amorphous Al2O3 with 7.2 OH per nm², reaction O-[C4H12NSi]* + Mo(NtBu)2(NMe2)2 → O-Mo(NtBu)2(NMe2)* + [C4H12NSi]NMe2 (Mo(NtBu)2(NMe2)2 = bis(tert-butylimido)bis(dimethylamido)molybdenum) at a full inhibitor layer of bis(dimethylamino)dimethylsilane (bound by SiMe2(NMe2)2 + H* → SiC4H12N* + C2H7N; 1.8 per nm²), less one molecule per cell,, 1.11 nm² cell, gas at 10 Pa
functional: transition-state theory on optB88-vdW//r²SCAN+rVV10
remark: not checked against measurements; an unconfirmed saddle; crowded by its periodic images; one patch of a glass that a learned potential made; other bonds change too; the slab has a lower form; with estimated vibrations
log k (base 10, k in s⁻¹) for the surface reaction from the adsorbed state at 250 °C: -7.2

Co native oxide surface model: wurtzite CoO(0001), 5.7 OH/nm², all bridging, reaction O-H* + MoO2Cl2 → O-MoO2Cl* + HCl at a full inhibitor layer of acetylacetone (enol) (bound by Hacac + OH* → C5H7O2* + H2O; 2.8 per nm²), surface cell area 1.40 nm²
functional: optB88-vdW//r²SCAN+rVV10
remark: not checked against measurements; from a constrained structure, not a true saddle; the top may be a constrained point on the way into the layer; the true top may be higher; this method nearly closes the oxide's gap
apparent activation energy relative to the separated reactants: -0.82 eV
E<sub>TS</sub> − E<sub>IS</sub>, with the adsorbed state as initial state (IS): 1.72 eV
ΔE<sub>TS</sub>, inhibited minus uninhibited surface, each at its best site: 0.61 eV